Computed values

orthorhombic Ga3AgMg4 in Pmma was studied in r²SCAN, where its mean Bader basin volume V_Bader of Mg equals 6.5 Å^3, its mean Bader basin volume V_Bader of Ag equals 30.4 Å^3 and its mean Bader basin volume V_Bader of Ga equals 30.2 Å^3.
Within r²SCAN, ScGaF6 in Fm-3m is found to have a me* of 32.00 m_e.
tetragonal ordered ZnSn0.5Ge0.5As2 in I-4 was studied in r²SCAN, where its Zn 3d PDOS per atom integrated over occupied states equals 10, its zinc 3d band centre (filled states only, valence band top at zero) equals -7.03 eV, its Sn 5s PDOS per atom integrated over occupied states equals 1.3, its tin 5s band centre (filled states only, valence band top at zero) equals -8.10 eV, its Sn 5p PDOS per atom integrated over occupied states equals 2.2 and its Ge 4s PDOS per atom integrated over occupied states equals 1.3.
trigonal ThNaKF6 in P-3 was studied in HSE06, where its computed band gap equals 9.31 eV.
Within r2SCAN+rVV10 shifted to the HSE06 gap, Sr11P10 in Immm is found to have a na(589 nm) of 3.60, a refractive index at 589 nm for light polarized along b of 3.86 and a refractive index at 589 nm for light polarized along c of 3.63.
Within r2SCAN+U, cubic RuNiBa2O6 in Fm-3m is found to have a distance between the nearest ruthenium and oxygen atoms of 1.93 angstrom, a distance between the nearest nickel and oxygen atoms of 2.08 angstrom and a distance between the nearest barium and oxygen atoms of 2.84 angstrom.
Within r²SCAN, hexagonal Rh3Ti3Ge2Si in P-62m is found to have an ε′(633 nm) of 7.7 and an imaginary part of the relative permittivity at 633 nm of 22.
Within r²SCAN, monoclinic In2Pt2Sr in C2/m is found to have an E_f of -0.78 eV atom⁻¹.